Nb3Ag2 (I4/mmm) / r2SCAN / Re ε_r at 633 nm wavelength 2.0 / imaginary permittivity ε″ at 633 nm 30
orthorhombic Na2AlVF7 (Imma) / r²SCAN+U / shortest Al–F distance 1.79 Å / shortest V–F distance 2.05 Å / shortest Na–F distance 2.22 Å
MgTe (Cmcm) / r²SCAN+rVV10 shifted to the HSE06 gap / refractive index for 589 nm light polarised parallel to the a-axis 2.33 / index of refraction for b-polarized light (589 nm) 2.29 / refractive index n in the crystallographic c direction at λ = 589 nm 2.37
monoclinic CsCuMnCl5 (C2/c) / r²SCAN+U+rVV10 / E_form -1.42 eV/atom
tetragonal MgPd2Zn2 (P4/mbm) / r2SCAN / mean atoms-in-molecules (AIM) charge on Mg 1.51 e / mean atoms-in-molecules (AIM) charge on Pd -0.96 e / mean atoms-in-molecules (AIM) charge on Zn 0.20 e
Ta2Te3 (P21/m) / HSE06 / calculated band gap E_g 0.00 eV
orthorhombic K2LiZnBr5 (Cmc21) / r²SCAN+rVV10 shifted to the HSE06 gap / n(0) 1.75 / electronic contribution to the dielectric constant 3.08 / RI at 589 nm 1.79 / Δn(λ → ∞) 0.012 / birefringence Δn at 589 nm 0.013 / reciprocal dispersive power 34
monoclinic C13H15N3O2 (P21/m) / r²SCAN+rVV10 / effective electron mass in the b direction 2.4 m_e / electron mass parallel to the a-axis 5.7 m_e
trigonal Na3TcO5 (P3121) / r²SCAN shifted to the HSE06 gap / ordinary refractive index at 589 nm 2.15 / refractive index n in the crystallographic c direction at λ = 589 nm 2.17
CaRhCu (Imma) / r2SCAN / hyperbolic spectral bandwidth Δ(ħω) 0.00 eV / average interband dielectric loss factor ε″ over the 800–2500 nm band 38
tetragonal CuAuGa2Te4 (I-4) / r²SCAN+rVV10 / average Bader volume of Cu 16.9 Å³ / average Bader volume of Au 28.6 Å³ / average Bader volume of Ga 18.3 Å³ / average Bader volume of Te 35.9 Å³
orthorhombic Ta11Ru (Immm) / r2SCAN / shortest Ta–Ru distance 2.78 Å / distance between nearest tantalum atoms 2.81 Å
rhombohedral La2YZn2Ga2 (R-3m) / r2SCAN / ρ × λ (worst axis) 29.3 ×10⁻¹⁶ Ω m²
RbFePdF6 (P312) / r²SCAN+U / shortest Fe–F distance 1.95 Å / shortest Pd–F distance 2.18 Å / shortest Rb–F distance 2.81 Å
tetragonal Mg5Cu3 (P4/mmm) / r2SCAN / bulk modulus B_0 61 GPa
monoclinic Au5AlSn (C2/c) / r2SCAN / DOS at the Fermi level (SOC included) 0.32 per eV per atom
LaCu2Al5 (Immm) / r2SCAN / average Bader volume of La 22.7 Å³ / average Bader volume of Cu 26.0 Å³ / average Bader volume of Al 13.1 Å³
monoclinic Ti2Nb3Cu2 (C2/m) / r2SCAN / N(E_F) 0.92 per eV per atom
monoclinic VP2O7 (C2/c) / r²SCAN+U shifted to the HSE06 gap / n(0) 1.70 / electronic contribution to the dielectric constant 2.91 / RI at 589 nm 1.73 / Δn(λ → ∞) 0.175 / birefringence Δn at 589 nm 0.188 / reciprocal dispersive power 50
orthorhombic La4As2S9 (Pbcn) / r²SCAN+rVV10 shifted to the HSE06 gap / n(0) 2.55 / electronic contribution to the dielectric constant 6.50 / RI at 589 nm 2.72 / Δn(λ → ∞) 0.062 / birefringence Δn at 589 nm 0.059 / reciprocal dispersive power 11
tetragonal Mg5Pt4Ag (P4/mmm) / r2SCAN / calculated band gap E_g 0.00 eV
GeVO4 (I-4) / r²SCAN+U / magnitude of e²qQ/h at the V site 9.78 MHz / frequency of the uppermost V NQR line 2.10 MHz / electric field gradient V_zz at O 8.71 ×10²¹ V/m² / O quadrupolar asymmetry parameter η_Q 0.12 / magnitude of e²qQ/h at the O site 5.39 MHz / frequency of the uppermost O NQR line 1.61 MHz
Y6Zn2Sn (Immm) / r2SCAN / total magnetic moment per atom 0.00 μ_B/atom
rhombohedral Tl2Cd(CO3)2 (R-3m) / r²SCAN+rVV10 shifted to the HSE06 gap / threshold energy for direct absorption of 1 per micrometer 5.39 eV / calculated onset–gap separation (E_onset − E_gap) 0.89 eV / threshold energy for direct absorption of 10 per micrometer 5.43 eV / α at 589 nm (direct transitions only) 0.00 per μm / photovoltaic efficiency limit of a 0.5 μm film from direct optical transitions 0.0 %